Computed values

| crystal | symmetry | system | method | remark | result |
|---|---|---|---|---|---|
| quicklime (CaO) | Fm3̄m | fully relaxed (110)[11̄0] shear deformation | r²SCAN | past the first instability in r2SCAN | min. phonon freq. (14% shear strain, small-supercell q-points, excl. Γ acoustic modes, imaginary if < 0) -2.80 THz; min. phonon freq. (21% shear strain, small-supercell q-points, excl. Γ acoustic modes, imaginary if < 0) -5.12 THz |
| SiO2 | P41212 | α-cristobalite structure, in shear on (011) along [100], other stresses relaxed | r²SCAN | past the first instability in r2SCAN | lowest q = 0 optic-mode frequency at shear strain γ = 49% (negative for an unstable mode) 2.09 THz |